Relaxed structures from a DFT study of a recoiling Si atom in SiO2; α-quartz structure, bonded to 4 O, 180-atom cell at 0 K, 42° from pointing at a bonded neighbour, on a line that passes 0.9 Å from the O atom 4.3 Å ahead

They can include metastable forms, forms that only their symmetry keeps from distorting, and reference structures, such as a clean host or a free molecule. Many lattices were held, and may come from another functional. Learned potentials proposed many of the starting structures, and made any amorphous part.

A supercell after a recoil (120 O and 60 Si atoms), relaxed in r2SCAN:
180
Lattice="2.4538 -12.7503 5.4025 12.269 4.2501 -5.4025 -4.9076 8.5002 10.8049" pbc="T T T"
O 12.595 2.5 -4.653
O 10.717 4.841 -2.712
O 11.115 -1.07 -2.453
O 8.742 3.114 -2.32
Si 12.034 0.013 -1.68
Si 7.171 0.121 -1.58
Si 9.663 4.238 -1.631
O 8.652 5.388 -1.131
O 11.032 1.08 -0.98
O 6.291 1.282 -0.924
O 9.351 -2.854 -0.808
O 5.839 3.791 -0.586
O 3.43 -0.688 -0.506
O 8.111 -0.553 -0.438
O 10.508 3.611 -0.391
Si 11.187 -6.352 0.142
Si 8.599 6.492 0.056
Si 3.796 -2.047 0.237
Si 11.039 2.198 0.198
Si 6.274 2.469 0.213
Si 8.834 -1.774 0.303
O 10.13 6.653 0.594
O 12.646 -6.159 0.777
O 5.32 -1.952 0.763
O 7.778 2.618 0.788
O 10.172 -1.319 1.058
O 2.842 2.904 1.228
O 10.092 -6.667 1.284
O 7.671 6.05 1.26
O 7.813 -2.487 1.355
O 2.786 -2.432 1.419
O 12.564 -2.403 1.392
O 10.114 1.718 1.441
O 5.296 1.92 1.369
O 0.412 1.89 1.51
Si 8.624 -6.432 1.894
Si 6.129 6.05 1.899
Si 13.616 -6.5 2.033
Si 6.318 -2.358 1.985
Si 1.289 -2.152 1.988
Si 8.628 2.021 2.022
Si 11.154 -2.098 2.097
O 5.559 4.623 2.076
Si 3.99 2.262 2.238
O 8.01 -7.783 2.498
O 10.51 -3.512 2.531
O 5.813 -3.791 2.55
O 7.945 0.676 2.61
O 3.302 0.786 2.572
O 8.084 9.167 2.591
O 0.748 -3.508 2.667
O 8.651 -5.277 3.013
O 1.379 -0.963 3.08
O 6.347 7.153 3.144
O 6.279 -9.589 3.226
O 3.778 -5.367 3.163
O 6.3 -1.265 3.167
O 8.721 3.059 3.257
O 11.29 -1.138 3.383
Si 9.633 -4.191 3.715
Si 2.387 0.136 3.727
Si 7.165 8.402 3.703
Si 2.285 -8.556 3.836
Si 7.209 -8.388 3.785
Si 4.792 -4.249 3.75
Si 7.168 -0.06 3.827
O 4.27 2.671 3.846
Si 9.646 4.267 3.766
O 3.886 -2.996 4.209
O 8.748 5.463 4.337
O 6.278 -7.257 4.446
O 8.725 -3.082 4.439
O 1.493 1.287 4.432
O 5.462 3.35 4.371
O 3.183 5.368 4.441
O 6.216 9.524 4.395
O 1.314 -7.456 4.51
O 6.16 0.854 4.683
O 4.157 -11.541 4.756
O 0.706 -4.925 4.845
O 10.614 -4.844 4.807
O 3.281 -0.558 4.895
O 8.254 -0.597 4.89
O 8.225 7.961 4.866
O 3.312 -9.118 4.955
O 5.632 -4.784 5.003
O 0.547 3.694 4.973
O 3.122 7.969 5.077
Si 3.792 -1.981 5.463
Si 6.033 2.25 5.482
Si 3.598 6.416 5.478
Si 8.686 6.569 5.506
Si 6.232 10.707 5.492
Si 1.29 -6.238 5.584
Si 8.703 -1.966 5.607
Si 1.233 2.381 5.57
Si 6.227 -6.16 5.659
Si 3.955 -10.331 5.83
O 5.16 6.639 6.007
O 0.289 -1.87 6.127
O 2.754 -5.955 6.184
O 7.678 -5.788 6.227
O 5.225 -1.803 6.177
O 7.465 2.671 6.158
O 0.318 6.647 6.235
O 10.15 -1.66 6.263
O 2.541 2.846 6.4
O 2.769 -2.582 6.566
O 9.954 1.82 6.616
O 0.284 1.702 6.711
O 7.69 6.075 6.666
O 5.229 10.284 6.693
O 5.18 -6.687 6.765
O 7.691 -2.471 6.76
O 5.047 2.094 6.785
O -2.129 6.096 6.863
O 2.842 6.153 7.013
Si -1.231 1.895 7.207
Si 6.178 6.302 7.182
Si 1.345 -2.32 7.264
Si 8.501 2.072 7.281
Si 3.762 10.49 7.329
Si 3.729 -6.47 7.403
Si 6.196 -2.34 7.359
Si 3.61 2.302 7.439
Si 1.338 6.416 7.424
Si 11.098 -2.168 7.471
O 7.955 0.654 7.849
O -1.715 0.551 7.933
O 5.798 4.867 7.876
O 3.085 -7.844 7.975
O 0.856 -3.659 8.027
O 5.687 -3.721 8.01
O 3.207 9.137 8.019
O 3.156 0.959 8.18
O 0.862 4.919 8.241
O 1.482 -1.123 8.348
O -1.249 3.109 8.331
O 1.197 -9.557 8.521
O 6.209 -1.216 8.525
O 8.697 3.071 8.549
O 3.705 -5.344 8.561
O 1.232 7.499 8.614
O 3.652 3.529 8.664
Si 7.189 -0.071 9.085
Si 2.29 -0.003 9.148
Si -0.402 4.179 9.095
Si 2.153 -8.412 9.159
Si 4.725 -4.272 9.211
Si 5.043 4.406 9.186
Si -0.051 -4.163 9.274
Si -2.507 8.548 9.293
Si 2.181 4.607 9.586
O 3.763 -3.067 9.749
O 1.226 -7.249 9.819
O -0.982 -2.964 9.812
O 6.234 0.984 9.845
O 1.172 0.915 9.897
O -1.209 5.239 9.929
O 8.247 -0.672 10.148
O 0.788 3.444 10.075
O 5.891 3.514 10.176
O 3.27 -0.579 10.279
O -1.648 -0.478 10.364
O 0.87 -4.711 10.494
Si 3.749 -1.982 10.937
Si 1.269 -6.182 11.031
Si -1.183 -1.888 11.001
Si 1.233 2.062 10.998
O 2.721 2.506 11.441
O 5.218 -1.759 11.561
O -2.117 2.539 11.582
O 0.222 -1.634 11.751
O 2.721 -2.408 12.12
O 0.267 1.789 12.215
Si 1.29 -2.178 12.839
Si -1.23 2.01 12.826
O -1.761 0.627 13.439
O 0.791 -3.583 13.46
O -1.087 -5.295 14.06

A supercell after a recoil (120 O and 60 Si atoms), relaxed in r2SCAN:
180
Lattice="2.4538 -12.7503 5.4025 12.269 4.2501 -5.4025 -4.9076 8.5002 10.8049" pbc="T T T"
Si 8.71 2.131 -3.386
O 10.563 4.955 -2.712
O 11.122 -1.029 -2.43
O 8.646 3.283 -2.254
Si 12.105 0.038 -1.708
Si 7.249 0.109 -1.645
Si 9.616 4.354 -1.541
O 11.185 1.165 -1.012
O 6.301 1.191 -0.932
O 8.684 5.458 -0.82
O 5.764 3.683 -0.569
O 8.049 -0.74 -0.527
O 10.581 3.669 -0.435
Si 11.177 -6.299 0.129
Si 8.674 -2.072 0.096
Si 11.149 2.282 0.156
Si 6.267 2.373 0.208
Si 8.648 6.689 0.242
Si 3.733 -2.097 0.296
O 12.664 -6.078 0.706
O 5.29 -1.984 0.717
O 10.139 -1.74 0.68
O 7.791 2.517 0.739
O 7.706 -5.915 0.764
O 2.814 2.808 1.193
O 10.163 -6.633 1.334
O 7.739 -2.706 1.253
O 12.567 -2.511 1.255
O 10.211 1.731 1.351
O 5.276 1.845 1.379
O 0.378 1.804 1.464
O 7.67 6.47 1.492
O 2.811 -2.123 1.613
Si 6.278 -2.465 1.904
Si 11.113 -2.245 1.879
Si 8.714 1.931 1.923
Si 6.146 6.014 1.945
Si 8.678 -6.456 1.951
Si 13.591 -6.47 1.985
Si 1.247 -2.091 1.998
O 5.992 4.5 2.12
Si 3.928 2.124 2.205
O 8.186 0.476 2.407
O 8.133 -7.866 2.503
O 10.545 -3.641 2.455
O 3.203 0.683 2.547
O 5.702 -3.815 2.566
O 0.773 -3.523 2.566
O 7.953 9.131 2.581
O 6.272 -9.625 3.103
O 3.785 -5.496 3.129
O 6.395 -1.345 3.061
O 11.169 -1.141 3.062
O 1.136 -0.955 3.144
O 8.722 -5.391 3.167
O 8.746 2.936 3.195
O 6.051 7.196 3.384
Si 7.297 -0.129 3.611
Si 7.233 -8.469 3.716
Si 9.682 -4.207 3.704
Si 2.255 0.075 3.702
Si 9.607 4.192 3.721
Si 2.342 -8.589 3.754
Si 4.725 -4.331 3.758
O 4.127 2.623 3.807
O 3.872 5.643 3.821
Si 7.158 8.416 3.797
O 6.312 0.982 4.204
O 3.769 -3.146 4.319
O 8.76 -3.049 4.337
O 1.498 -7.399 4.437
O 6.333 -7.306 4.372
O 1.391 1.265 4.383
O 5.258 3.337 4.413
O 8.65 5.288 4.414
Si 4.602 6.793 4.506
O 6.246 9.519 4.537
O 3.672 8.149 4.667
O 4.188 -11.67 4.751
O 0.789 -4.909 4.799
O 10.694 -4.723 4.842
O 8.241 -0.563 4.846
O 8.236 7.811 4.831
O 3.288 -9.248 4.892
O 3.153 -0.622 4.851
O 5.647 -4.852 4.968
O 0.594 3.7 5.025
Si 6.075 2.157 5.252
Si 1.349 -6.231 5.545
Si 3.735 -2.001 5.464
Si 8.7 -1.952 5.52
Si 8.759 6.452 5.529
Si 6.247 10.804 5.521
Si 6.202 -6.246 5.599
Si 1.153 2.296 5.558
Si 3.935 -10.441 5.781
O 5.415 6.729 5.93
O 5.231 -1.686 5.992
O 7.405 2.663 6.06
O 0.253 6.666 6.142
O 0.359 -1.724 6.166
O 10.125 -1.676 6.219
O -2.121 2.672 6.22
O 2.715 -5.879 6.316
O 7.601 -5.916 6.325
O 2.607 2.641 6.336
O 5.116 1.547 6.44
O 5.104 -6.826 6.617
O 9.907 1.839 6.551
O 2.806 -2.462 6.715
O 7.665 -2.45 6.655
O 0.23 1.683 6.729
O -2.211 6.021 6.798
O 7.831 6.098 6.801
O 5.286 10.516 6.787
Si 6.162 -2.234 7.198
Si 3.793 1.88 7.215
Si 8.459 2.117 7.208
O 2.349 5.343 7.195
Si 6.289 6.346 7.211
Si 1.333 -2.249 7.346
Si 3.764 -6.485 7.42
Si 11.043 -2.223 7.431
Si -1.231 1.991 7.375
Si 1.035 6.305 7.498
O 5.551 -3.616 7.73
O 7.911 0.724 7.828
O -1.848 0.59 7.878
Si 2.129 3.877 7.907
O 5.8 4.949 7.88
O 0.801 -3.63 7.994
O 3.232 0.633 8.009
O 3.157 -7.848 8.05
O 3.422 9.247 8.144
O 3.943 3.213 8.237
O 1.418 7.637 8.27
O 6.194 -1.168 8.424
O 1.259 -9.563 8.511
O 1.361 -1.13 8.526
O 8.636 3.149 8.452
O 0.105 5.393 8.464
O 3.907 -5.408 8.613
O -1.137 3.014 8.623
Si 7.153 -0.028 9.043
Si -0.183 -4.235 9.133
Si 4.891 -4.222 9.087
Si 4.951 4.295 9.052
Si 2.181 -8.427 9.184
Si 2.3 -0.008 9.191
Si -2.499 8.446 9.23
Si -0.442 4.214 9.439
O -1.144 -3.087 9.733
O 3.891 5.297 9.723
O 1.189 -7.309 9.784
O 3.929 -3.144 9.821
O 6.206 1.019 9.835
O 1.392 1.16 9.828
O 8.223 -0.647 10.088
O 5.832 3.554 10.148
O -1.435 7.656 10.139
O 3.29 -0.632 10.29
O -1.602 -0.543 10.25
O -1.518 5.012 10.337
O 0.692 -4.824 10.365
O 0.666 3.635 10.478
Si -1.213 -1.969 10.902
Si 1.193 -6.228 10.984
Si 3.794 -2.019 10.963
Si 1.309 2.256 11.024
O -2.004 2.354 11.5
O -4.526 6.811 11.492
O 0.227 -1.796 11.608
O 5.237 -1.748 11.626
O 2.729 -2.489 12.086
O 0.409 1.651 12.22
Si 1.275 -2.256 12.754
Si -1.098 1.879 12.766
O 0.761 -3.649 13.391
O -1.625 0.478 13.365
O -1.133 -5.357 14.017
